Computed values

When HfCr2 (Fd-3m) (no spin) is calculated with DFT (r2SCAN), the modulus of elasticity in shear is 72.5 GPa and the E is 194 GPa.